{"compound": "C12H22Br2MgN10O6", "space_group": "P-1, No. 2", "method": "r²SCAN+rVV10", "nearest neighbours (Mg–O) [Å]": 2.06, "nearest neighbours (H–Br) [Å]": 2.23}
{"compound": "TlBa3Br7", "space_group": "Cmcm, No. 63", "method": "r²SCAN+rVV10", "nearest neighbours (Ba–Br) [Å]": 3.16, "nearest neighbours (Tl–Br) [Å]": 3.17}
{"compound": "Ba2Sr3Al6", "space_group": "P-6m2, No. 187", "method": "r²SCAN", "nearest neighbours (Al–Al) [Å]": 2.71, "nearest neighbours (Sr–Al) [Å]": 3.42, "nearest neighbours (Ba–Al) [Å]": 3.66}
{"compound": "Sr4LaCo5O15", "space_group": "C2, No. 5", "method": "r²SCAN+U", "nearest neighbours (Co–O) [Å]": 1.77, "nearest neighbours (La–O) [Å]": 2.60, "nearest neighbours (Sr–O) [Å]": 2.65}
{"compound": "half-Heusler ZrCoAs", "method": "r²SCAN", "nearest neighbours (Co–As) [Å]": 2.51, "nearest neighbours (Zr–Co) [Å]": 2.51}
{"compound": "Na4Co3PaO8", "space_group": "C2/m, No. 12", "method": "r²SCAN+U", "nearest neighbours (Co–O) [Å]": 1.90, "nearest neighbours (Pa–O) [Å]": 2.17, "nearest neighbours (Na–O) [Å]": 2.34}
{"compound": "PdAu2In2", "space_group": "R-3m, No. 166", "method": "r²SCAN", "nearest neighbours (Pd–In) [Å]": 2.83, "nearest neighbours (Au–Au) [Å]": 2.86}
{"compound": "K4AgMg3F12", "space_group": "Im-3m, No. 229", "method": "r²SCAN", "nearest neighbours (Mg–F) [Å]": 1.92, "nearest neighbours (Ag–F) [Å]": 2.16, "nearest neighbours (K–F) [Å]": 2.89}
{"compound": "HfIrAl", "space_group": "P-62m", "method": "r²SCAN", "nearest neighbours (Ir–Al) [Å]": 2.54, "nearest neighbours (Hf–Ir) [Å]": 2.78}
{"compound": "SrMg11Ni", "space_group": "C2/m, No. 12", "method": "r²SCAN", "nearest neighbours (Mg–Ni) [Å]": 2.77, "nearest neighbours (Mg–Mg) [Å]": 2.85, "nearest neighbours (Sr–Mg) [Å]": 3.59}
{"compound": "Rb2ScInO4", "space_group": "P-3m1", "method": "r²SCAN", "nearest neighbours (Sc–O) [Å]": 2.18, "nearest neighbours (In–O) [Å]": 2.22, "nearest neighbours (Rb–O) [Å]": 2.82}
{"compound": "AuTeSe", "space_group": "P2/c", "method": "r²SCAN+rVV10", "nearest neighbours (Au–Se) [Å]": 2.54, "nearest neighbours (Au–Te) [Å]": 2.68}
{"compound": "V4Al3", "space_group": "I4/mmm, No. 139", "method": "r²SCAN", "nearest neighbours (V–V) [Å]": 2.48, "nearest neighbours (V–Al) [Å]": 2.67}
{"compound": "K2RuBr6", "space_group": "C2/m, No. 12", "method": "r²SCAN+rVV10", "nearest neighbours (Ru–Br) [Å]": 2.46, "nearest neighbours (K–Br) [Å]": 3.33}
{"compound": "WMo3", "space_group": "R-3m, No. 166", "method": "r²SCAN", "nearest neighbours (Mo–Mo) [Å]": 2.73, "nearest neighbours (W–Mo) [Å]": 2.73}
{"compound": "PaPu4O10", "space_group": "I4/m, No. 87", "method": "r²SCAN+U", "nearest neighbours (Pa–O) [Å]": 2.30, "nearest neighbours (Pu–O) [Å]": 2.34}
{"compound": "Ca6Mg3Al", "space_group": "P21/m, No. 11", "method": "r²SCAN", "nearest neighbours (Ca–Al) [Å]": 3.11, "nearest neighbours (Ca–Mg) [Å]": 3.29, "nearest neighbours (Ca–Ca) [Å]": 3.54}
{"compound": "Y2Fe5C4", "space_group": "Fmmm", "method": "r²SCAN", "nearest neighbours (Fe–C) [Å]": 1.94, "nearest neighbours (Y–C) [Å]": 2.64}
{"compound": "NiPd6Ag2", "space_group": "Fmmm, No. 69", "method": "r²SCAN", "nearest neighbours (Pd–Ag) [Å]": 2.73, "nearest neighbours (Ni–Pd) [Å]": 2.74}
{"compound": "Cs2Cu2TiSe4", "space_group": "P42/mcm, No. 132", "method": "r²SCAN+rVV10", "nearest neighbours (Ti–Se) [Å]": 2.40, "nearest neighbours (Cu–Se) [Å]": 2.46, "nearest neighbours (Cs–Se) [Å]": 3.66}
{"compound": "La5NiAu2", "space_group": "Pbam", "method": "r²SCAN", "nearest neighbours (La–Ni) [Å]": 2.70, "nearest neighbours (La–Au) [Å]": 3.10}
{"compound": "Cr4RuPt", "space_group": "F-43m", "method": "r²SCAN", "nearest neighbours (Cr–Cr) [Å]": 2.33, "nearest neighbours (Cr–Pt) [Å]": 2.76, "nearest neighbours (Cr–Ru) [Å]": 2.76}
{"compound": "K2Na2NpO4", "space_group": "C2/m, No. 12", "method": "r²SCAN+U", "nearest neighbours (Np–O) [Å]": 2.21, "nearest neighbours (Na–O) [Å]": 2.29, "nearest neighbours (K–O) [Å]": 2.67}
{"compound": "Li3Nd2PmSe6", "space_group": "C2/m", "method": "r²SCAN", "nearest neighbours (Li–Se) [Å]": 2.88, "nearest neighbours (Pm–Se) [Å]": 2.94, "nearest neighbours (Nd–Se) [Å]": 2.95}
{"compound": "YZrNi4Ga2", "space_group": "P-6m2, No. 187", "method": "r²SCAN", "nearest neighbours (Ni–Ga) [Å]": 2.43, "nearest neighbours (Zr–Ni) [Å]": 2.60, "nearest neighbours (Y–Ni) [Å]": 2.86}
{"compound": "KLiPu2Cl8", "space_group": "P2/m", "method": "r²SCAN+U", "nearest neighbours (Li–Cl) [Å]": 2.57, "nearest neighbours (Pu–Cl) [Å]": 2.68, "nearest neighbours (K–Cl) [Å]": 3.02}
{"compound": "NbRu2Ir", "space_group": "P4/mmm, No. 123", "method": "r²SCAN", "nearest neighbours (Nb–Ru) [Å]": 2.74, "nearest neighbours (Ru–Ir) [Å]": 2.74}
{"compound": "Zn2GaAl9", "space_group": "P4/mmm", "method": "r²SCAN", "nearest neighbours (Zn–Al) [Å]": 2.79, "nearest neighbours (Al–Al) [Å]": 2.80, "nearest neighbours (Ga–Al) [Å]": 2.82}
{"compound": "Mg3Ag2Au2", "space_group": "C2/m, No. 12", "method": "r²SCAN", "nearest neighbours (Mg–Au) [Å]": 2.78, "nearest neighbours (Ag–Ag) [Å]": 2.82}
{"compound": "Pd3BiSe", "space_group": "Imma, No. 74", "method": "r²SCAN", "nearest neighbours (Pd–Se) [Å]": 2.50, "nearest neighbours (Pd–Bi) [Å]": 2.74}
{"compound": "LaMg4Ni", "space_group": "Pmma, No. 51", "method": "r²SCAN", "nearest neighbours (Mg–Ni) [Å]": 2.63, "nearest neighbours (La–Ni) [Å]": 2.69}
{"compound": "MgRu2Ge", "space_group": "Cmcm", "method": "r²SCAN", "nearest neighbours (Ru–Ge) [Å]": 2.43, "nearest neighbours (Mg–Ru) [Å]": 2.77}